Calculated properties

We ran r2SCAN on Nb4CoGe (P4/mcc) and found that its electronic DOS at the Fermi energy is 0.81 per eV per atom.